[r2SCAN+rVV10] clean (100) surface of TiN, reaction Ru(tmm)(CO)3 → Ru(tmm)(CO)2* + CO* (Ru(tmm)(CO)3 = tricarbonyl(trimethylenemethane)ruthenium) at a full inhibitor layer of p-toluidine (bound by toluidine → C7H8N* + ½ H2; 5.6 per nm²), less one molecule per cell,, 1.78 nm² periodic slab model (remark: not checked against measurements; from a constrained structure, not a true saddle): transition-state level, with the zero of energy at the separated reactants = 4.18 eV, ETS(inhibited) − ETS(uninhibited), each at its best site = 4.95 eV
[transition-state theory on r2SCAN+rVV10] native oxide of molybdenum, modeled as amorphous MoO3 with 4.1 OH per nm², H2 adsorbed on a full inhibitor layer of bis(dimethylamino)dimethylsilane (bound by SiMe2(NMe2)2 + H* → SiC4H12N* + C2H7N; 2.0 per nm²), at a gas pressure of 10 Pa, in a 1.46 nm² simulation cell (remark: this method missed its lab check on layers' densities and losses; one patch of a glass that a learned potential made): log10 of the equilibrium site occupancy (fraction of sites) by the intact molecule at 250 °C, neglecting reactions = -7.5
[transition-state theory on optB88-vdW//r2SCAN+rVV10] clean CoSi2(111) whose top three atomic planes are Si, Co and Si, in that order, reaction aniline → NHPh* + H* (by N-H scission), at a gas pressure of 10 Pa, in a 1.10 nm² simulation cell (remark: r2SCAN+rVV10 missed its lab check on sticking probabilities; assumes that the H is carried off; with estimated vibrations): log10 of the net rate per site in s⁻¹ at 150 °C, ignoring competing reactions = 2.1, log10 of the net rate per site in s⁻¹ at 250 °C, ignoring competing reactions = 1.6, log10 of the net rate per site in s⁻¹ at 350 °C, ignoring competing reactions = 1.3, log10 of the net rate per site in s⁻¹ at 450 °C, ignoring competing reactions = 1.1
[HSE06-D3(BJ)//r2SCAN+rVV10] bare amorphous HfO2 substrate, reaction [C2H6N]* + Ru(tmm)(CO)3 → [C2H6N]Ru(tmm)(CO)2* + CO (Ru(tmm)(CO)3 = tricarbonyl(trimethylenemethane)ruthenium) at a full inhibitor layer of (dimethylamino)trimethylsilane (bound by SiMe3(NMe2) → SiC3H9* + C2H6N*; 0.8 per nm²), 1.19 nm² periodic slab model (remark: not checked against measurements; an unconfirmed saddle; one patch of a glass that a learned potential made): transition-state level, with the zero of energy at the separated reactants = 1.21 eV, Ea from the adsorbed state = 2.33 eV
[transition-state theory on r2SCAN+rVV10] bare Mo(110) surface, reaction [C4H9S]* + Mo(CO)6 → [C4H9S]Mo(CO)5* + CO at a full inhibitor layer of butanethiol (bound by BuSH → C4H9S* + ½ H2; 5.9 per nm²), at a gas pressure of 10 Pa, in a 1.54 nm² simulation cell (remark: not checked against measurements; a structure isn't fully relaxed; from a constrained structure, not a true saddle; the final products' energy is unknown; with estimated vibrations): log10 of the net rate per site in s⁻¹ at 150 °C, ignoring competing reactions = -55.6, log10 of the net rate per site in s⁻¹ at 250 °C, ignoring competing reactions = -45.4, log10 of the net rate per site in s⁻¹ at 350 °C, ignoring competing reactions = -38.4
[r2SCAN+rVV10] bare W(110) surface, reaction SiH3(NSi2H6) → SiH3* + NSi2H6* at a full inhibitor layer of aniline (bound by aniline → C6H6N* + ½ H2; 2.7 per nm²), 1.48 nm² periodic slab model (remark: an unconfirmed saddle; other bonds change too): Si–N distance between the reacting atoms in the transition state = 2.54 angstrom, Si–W distance between the reacting atoms in the transition state = 2.53 angstrom, N–W distance between the reacting atoms in the transition state = 2.24 angstrom
[r2SCAN+rVV10] pristine C54-TiSi2(001), dimethylbis(methylcyclopentadienyl)hafnium adsorbed, 1.57 nm² periodic slab model (remark: includes a rearrangement of the surface; the slab has a lower form): difference in cell dipole moment, after minus before adsorption (positive if its positive end points outward) = 0.85 e Å, adsorption-induced work function change = -0.99 eV, zero-point correction to the adsorption energy, ΔE_ZPE = 0.01 eV, entropy change on adsorption (harmonic approximation, 250 °C, 1 bar) = -199 J/(mol K)
[transition-state theory on rev-vdW-DF2//r2SCAN+rVV10] hydroxylated hexagonal La2O3(0001), with 10.0 OH per nm², reaction [C4H9S]* + Hf(NMe2)4 → NMe2* + [C4H9S]Hf(NMe2)3 (Hf(NMe2)4 = tetrakis(dimethylamido)hafnium) at a full inhibitor layer of butanethiol (bound by BuSH + OH* → C4H9S* + H2O; 5.8 per nm²), 1.20 nm² cell, gas at 10 Pa (remark: not checked against measurements; from a constrained structure, not a true saddle; the final products' energy is unknown; the slab has a lower form; the surface has many forms, and lower ones may exist; with estimated vibrations): log10 of the net rate per site in s⁻¹ at 150 °C, ignoring competing reactions = -120.7, log10 of the net rate per site in s⁻¹ at 250 °C, ignoring competing reactions = -99.2, log10 of the net rate per site in s⁻¹ at 350 °C, ignoring competing reactions = -84.5
[rev-vdW-DF2//r2SCAN+rVV10] non-crystalline SiO2 with 4.1 surface OH groups per square nanometer, GaCl3 adsorbed on a full inhibitor layer of (dimethylamino)trimethylsilane (bound by SiMe3(NMe2) + H* → SiC3H9* + C2H7N; 2.8 per nm²), 1.45 nm² periodic slab model (remark: not checked against measurements; one patch of a glass that a learned potential made; the slab has a lower form): adsorption energy for molecular (undissociated) adsorption, negative if favourable = -0.54 eV
[transition-state theory on optB88-vdW//r2SCAN+rVV10] fully H-covered 4H-SiC(0001) with one adatom on each top Si site, reaction Si-H* + MoF6 → Si-F* + MoHF5, at a gas pressure of 10 Pa, in a 0.98 nm² simulation cell (remark: r2SCAN+rVV10 missed its lab check on sticking probabilities; an electron probably moves on adsorption; on the hexagonally stacked one of this polytype's two terraces): Arrhenius activation energy Ea with the adsorbed state as initial state, T = 250 °C = 1.34 eV, decadic logarithm of the rate coefficient in s⁻¹ for reaction out of the adsorbed state at 250 °C = -1.8
[r2SCAN+rVV10] Si(100)-(2×1), with one Cl on each dimer atom, reaction MoCl5 → MoCl4(Cl)* + Cl* (in which the surface's Si-Cl bond parts, with what it took from the surface in brackets), 1.18 nm² cell: length of the new Cl-Si bond in the product = 2.06 angstrom
[r2SCAN+rVV10] bare cubic TaN(100), distorted, reaction [C5H14NSi]* + Hf(NMe2)4 → NMe2* + [C5H14NSi]Hf(NMe2)3* (Hf(NMe2)4 = tetrakis(dimethylamido)hafnium) at a full inhibitor layer of (dimethylamino)trimethylsilane (bound by SiMe3(NMe2) → SiC5H14N* + ½ H2; 1.9 per nm²), 1.54 nm² cell (remark: not checked against measurements; from a constrained structure, not a true saddle; its electronic state is in doubt; the ideal slab's distortion is peculiar to this cell; the true top may be higher): transition-state level, with the zero of energy at the separated reactants = 1.68 eV, Ea from the adsorbed state = 2.66 eV